Crystal; Space group; System; Method; Remark; Result
tetragonal cerium cobalt silicide (CeCoSi); P4/nmm, no. 129; uniaxially strained by +1.5% along [001]; GGA-PBEsol; -; "spin polarisation in the vicinity of the Fermi level 76.67 %; maximum local spin moment 0.650 μ_B; energy difference ΔE with respect to the unstrained lattice 0.652 meV atom⁻¹; longitudinal stress in uniaxial tension (+) or compression (−) 0.966 GPa"
hexagonal intermetallic LiEuBi; P6_3/mmc, no. 194; lattice fixed to that of LiBaBi; LDA (VWN); -; "spin polarisation in the vicinity of the Fermi level 99.41 %; maximum local spin moment 6.869 μ_B"
hexagonal intermetallic Mn6NiBi2; P-62m, no. 189; biaxially strained by -2% in the (10-10) plane; GGA-PBEsol; doubtful; spin polarisation in the vicinity of the Fermi level 20.92 %
trigonal lanthanum titanium aluminum oxide (La3TiAl2O9); P-3m1, no. 164; -; r²SCAN; -; spin polarisation in the vicinity of the Fermi level 81.33 %
monoclinic tin vanadium sulfide (SnV2S6); C2/m, no. 12; ferromagnetic order; DFT-LDA; -; "spin polarisation in the vicinity of the Fermi level 18.86 %; maximum local spin moment 0.630 μ_B"
cubic intermetallic TaNi7; Fm-3m, no. 225; +3% strain along the [110] axis, no transverse cell relaxation; GGA-PBEsol; doubtful; "spin polarisation in the vicinity of the Fermi level -28.43 %; maximum local spin moment 0.392 μ_B"
orthorhombic intermetallic MnFe2PdNi2; Pmmm, no. 47; -; GGA-PBEsol; not the ground state; spin polarisation in the vicinity of the Fermi level 16.01 %
SmCr2Si2; I4/mmm; -; TASK; doubtful; spin polarisation in the vicinity of the Fermi level 77.90 %
tetragonal intermetallic V5Ru4Co; P4/mmm, no. 123; biaxially strained by -0.75% in the (001) plane; GGA-PBEsol; -; "spin polarisation in the vicinity of the Fermi level -4.86 %; maximum local spin moment 0.963 μ_B; energy difference ΔE with respect to the unstrained lattice 1.623 meV atom⁻¹; half-trace of the in-plane stress tensor (compression negative) -2.455 GPa"
orthorhombic tungsten titanium oxide (WTi3O8); Immm, no. 71; -; OFR2; -; "spin polarisation in the vicinity of the Fermi level 37.79 %; maximum local spin moment 0.776 μ_B"
hexagonal dysprosium iron boride (DyFe3B2); P6/mmm, no. 191; -; OFR2; -; "spin polarisation in the vicinity of the Fermi level -60.82 %; maximum local spin moment 4.609 μ_B"
trigonal intermetallic CoIn4Cu5; P3m1, no. 156; lattice fixed to that of CoAg4Cu5; r²SCAN; doubtful; spin polarisation in the vicinity of the Fermi level -23.77 %
In3Na2TiO6; C2/m; -; GGA-PBEsol; doubtful; spin polarisation in the vicinity of the Fermi level -25.28 %
V9O17; P-1; -0.75% biaxial strain in the (001) plane; r²SCAN-L; -; spin polarisation in the vicinity of the Fermi level 97.38 %
tetragonal intermetallic Ni4Au5; I4/mmm, no. 139; lattice fixed to that of Pd4Au5; GGA-PBEsol; doubtful; spin polarisation in the vicinity of the Fermi level -64.92 %
orthorhombic intermetallic IrCo5Pt2; Amm2, no. 38; -; GGA-PBEsol; -; "spin polarisation in the vicinity of the Fermi level -28.40 %; maximum local spin moment 1.939 μ_B"
tetragonal lanthanum neodymium tin oxide (LaNd2SnO); P4/mmm, no. 123; biaxially strained by -2% in the (001) plane; HSE; -; "spin polarisation in the vicinity of the Fermi level 36.60 %; maximum local spin moment 3.107 μ_B; half-trace of the in-plane stress tensor (compression negative) -2.730 GPa"
hexagonal yttrium ruthenium aluminum antimonide (YRu3AlSb); P-6m2, no. 187; -; revTPSS; -; "spin polarisation in the vicinity of the Fermi level -4.36 %; maximum local spin moment 0.246 μ_B"
tetragonal intermetallic Ta5Mn4Co; P4/mmm, no. 123; -; GGA-PBEsol; -; spin polarisation in the vicinity of the Fermi level 14.22 %
tetragonal zirconium cobalt nickel silicide (Zr4Co3NiSi4); I-42m, no. 121; biaxially strained by +1% in the (001) plane; GGA-PBEsol; doubtful: the smearing may have much effect on the result; "spin polarisation in the vicinity of the Fermi level -15.77 %; maximum local spin moment 0.471 μ_B"
rhombohedral manganese chromium iron silicide (Mn3Cr5Fe3Si5); R3m, no. 160; -; r²SCAN; doubtful; "spin polarisation in the vicinity of the Fermi level 36.77 %; maximum local spin moment 2.989 μ_B"
rhombohedral intermetallic Mn2Ni3; R-3m, no. 166; (10-10) in-plane biaxial strain of -3.6%, no out-of-plane cell relaxation; GGA-PBEsol; -; "spin polarisation in the vicinity of the Fermi level -24.24 %; half-trace of the in-plane stress tensor (compression negative) -26.95 GPa"
cubic yttrium titanium nitride (Y3TiN); Pm-3m, no. 221; -; GGA-PBEsol; -; spin polarisation in the vicinity of the Fermi level 14.39 %
rhombohedral calcium lanthanum rhodium oxide (CaLa2RhO6); R-3, no. 148; -; r²SCAN; -; "spin polarisation in the vicinity of the Fermi level -99.56 %; maximum local spin moment 0.573 μ_B"